Simulation summary

At the DFT-r2SCAN level, the nearest metal to an H on metal at interstitial H (charge -1) in amorphous In-Ga-Zn oxide (In:Ga:Zn = 2:3:1) (remark: such values missed their lab check, which had only other elements; a learned potential made the glass; some sites aren't minima in HSE06; some sites include a lasting rearrangement of the glass; most sites probably have a lower form) shows a mean absolute ¹¹⁵In NQCC (C_Q) for 11 sites occupied by In of 275 MHz, a smallest absolute ¹¹⁵In quadrupole coupling constant C_Q among 11 sites where the atom is In of 127 MHz, a highest absolute value of C_Q(¹¹⁵In) across 11 sites occupied by indium of 409 MHz, a variability (1 SD) in the magnitude of the ¹¹⁵In QCC (C_Q) across 11 In-occupied sites of 86 MHz, a ¹¹⁵In quadrupole coupling constant magnitude C_Q averaged over the 5 sites where the ¹¹⁵In bonds to 4 O and 1 H of 290 MHz and a ¹¹⁵In quadrupole coupling constant magnitude C_Q averaged over the 6 sites where the ¹¹⁵In bonds to 5 O and 1 H of 262 MHz.
According to r2SCAN+rVV10 on rescaled rev-vdW-DF2 geometries, F migration toward the surface in the Si-terminated hexagonal MoSi2(10-11) slab (F adlayer at 5.6 at./nm² (4 at./cell), only the most weakly held atom starting below the surface, from its energetically preferred site within a depth of 2.15 Å to its preferred surface site) (remark: not checked against measurements; metastable, as a structure with a displaced host atom lies lower; the saddle leads to a state with another adatom moved; not the effective barrier, as the route passes a lower minimum that would trap the atom) has a saddle-point energy relative to the initial site, ZPE not included of 0.24 eV.
According to r2SCAN+rVV10, RuCp2 adsorbed on bare TiN(111), ending in Ti (molecularly adsorbed at 1.08 per nm²) (remark: partly dissociated, with a bond stretched by over 18%; may include a change of the slab's magnetic state; the slab's magnetism is unchecked; the slab's magnetism is probably much exaggerated; at best metastable, as a reacted form is lower in r2SCAN+rVV10) has a largest C-C bond length change, adsorbed minus free molecule of 0.139 Å and a largest adsorption-induced change in C-H bond length of 0.071 Å.
At the ωB97X-D3(BJ) level, the vapor-phase protolysis InCp + PH3 → In(PH2) + C5H6 shows a 298 K reaction entropy at 1 bar of 35.0 J/(mol K) and a vibrational zero-point term in ΔrH of 4.4 kJ mol⁻¹.
At the DFT-r2SCAN level, an O atom (bonded to 2 Ga and 1 Zn at 1.85 to 1.97 Å) in amorphous In-Ga-Zn oxide (In:Ga:Zn = 1:4:1) (defect-free, quenched sample 6) (remark: such values missed their lab check; a learned potential made the glass) shows a nuclear quadrupole coupling constant C_Q of ¹⁷O of 4.90 MHz and an EFG asymmetry parameter η of 0.25.
At the DFT-r2SCAN level, an In atom (bonded to 6 O; 3.19 Å from the defect) at an O vacancy holding one H (charge -1; as H on metal; the missing O was bonded to 4 In; nearest metals In at 1.7 Å, In at 2.3 Å, In at 2.4 Å, In at 2.7 Å and In at 3.2 Å) in a-InGaO (In:Ga = 3:1) (remark: not checked against measurements; a learned potential made the glass; it may ionize in a larger cell; metals trap two of the electrons, and in HSE06 such forms are almost never as stable as charge +1; without the cell's charged background, about 0.2 eV higher per unit of positive charge; with the core hole its sign may differ) shows an In 1s XPS binding energy shift (initial-state approximation) referenced to the mean of all In sites in the defect-free film of -0.06 eV and an initial-state ΔBE(In 1s) vs. the same atom without the defect of 0.02 eV.
At the LAK on r2SCAN geometries level, an O atom (bonded to 3 Ga; 2.58 Å from the defect) at an O vacancy (charge +2; the missing O was bonded to 1 In and 2 Ga; nearest metals Ga at 2.0 Å, Ga at 2.3 Å, In at 2.5 Å, Ga at 2.9 Å and Ga at 3.1 Å) in a-InGaO (In:Ga = 1:2) (remark: such values missed their lab check; a learned potential made the glass) shows a nuclear quadrupole coupling constant C_Q of ¹⁷O of 5.46 MHz.
According to DFT-HSE06, Ir on the Sn site in rutile SnO2 (P42/mnm) (charge +2, spin 1/2, about D2h symmetry, nucleus: Sn with 6 O at 2.05 to 2.08 Å, 5.87 Å from the atom with the most spin, mean of 4 alike) (remark: the isotropic part lacks core polarization) has a smallest-magnitude ¹¹⁹Sn A-tensor principal component of 6.32 MHz, a ¹¹⁹Sn HFC tensor principal value (second largest in magnitude) of 8.36 MHz and a tin-119 hyperfine tensor eigenvalue with the largest absolute value of 8.40 MHz.